Computed values

crystal; space group; system; expt.; theory; work function [eV]
CaAu₃Zn₃; -; (0001) surface slab, around 10 Å in thickness, indices relative to the ordered structure's axes; -; HSE03; 3.3
ScPdAg; Cmcm; (010)-oriented surface, 13.7-Å-thick slab; -; MS-B86bl; 4.0
CaLaZn; I4mm; (110)-oriented surface, 12.7-Å-thick slab; -; HSE; 2.9
Hf₃Pd₂NiGaAl₂; -; (010) surface slab, thickness ≈ 12 Å, indexed as {10-10} in the underlying hexagonal cell, Pt substituted for the outermost Pd; -; GGA-PBEsol; 4.2
Cu₈Sb; -; (110) surface slab, thickness ≈ 11 Å, Ag substituted for the outermost Cu; -; r²SCAN; 4.6
HfB₂; -; (101̄1) surface slab, thickness ≈ 15 Å, Zr substituted for the outermost Hf; -; GGA-PBEsol; 4.1
SnSb₃Te₆; Cm; two-dimensional (2D) nanosheet, number of layers: 1; -; HSE06+D3(BJ); 4.9
Ti₂NbRu₆Al₃; P3̄m1; (101̄0)-oriented surface, 7.4-Å-thick slab; -; HSE; 4.1
FePt₂Ni; -; (100) surface slab, thickness ≈ 9 Å, Co substituted for the outermost Fe; -; GGA-PBEsol; 5.2
Sc₄InC₂S; P6̄m2; (112̄0)-oriented surface, 5.0-Å-thick slab; -; GGA-PBEsol; 3.4
TaVSi; Pnma; (001)-oriented surface, 11.8-Å-thick slab; -; SCAN+rVV10; 4.5
NiAu₄Cu₅; P4/mmm; (110)-oriented surface, 4.1-Å-thick slab; -; GGA-PBEsol; 5.2
MgZrZn₂; Fm3̄m; (110)-oriented surface, 20.7-Å-thick slab; -; r²SCAN; 4.4
MoPd₅; Cmmm; (010)-oriented surface, 17.4-Å-thick slab; -; MS-B86bl; 4.4
TiNi₄Al₅; P4/mmm; (110)-oriented surface, 8.0-Å-thick slab; -; GGA-PBEsol; 4.6
BaMg2PtAu; I4mm; (100) surface, 8.7 Å film; -; GGA-PBEsol; 3.3
Y₄SnTe₄; C2/m; (010)-oriented surface, 6.4-Å-thick slab; -; SCAN+rVV10; 3.9
Ag; Fm-3m; (311) surface, 4.9 Å film; Ag (fcc, Fm-3m): work function 4.3 eV; mBEEF; 4.2
Ca₆Sn₂O; P3̄m1; (101̄1)-oriented surface, 12.3-Å-thick slab; -; LDA; 3.1
MgPt8; I4/mmm; (110) surface, 11.7 Å film; -; r²SCAN; 5.5
CaLa₂Te₃; P3̄m1; (101̄0)-oriented surface, 15.5-Å-thick slab; -; v2-sregTM; 3.3
MnNiN2; I-42d; (110) surface, 6.0 Å film; -; r²SCAN; 5.0
CaPt₂Ga₂; -; (100) surface slab, roughly 8 angstroms thick, using the ordered phase's crystallographic axes, outermost calcium atoms replaced by barium; -; r²SCAN; 3.4
NiCu₄Al₂; R3m; (112̄0)-oriented surface, 6.6-Å-thick slab; -; GGA-PBEsol; 4.4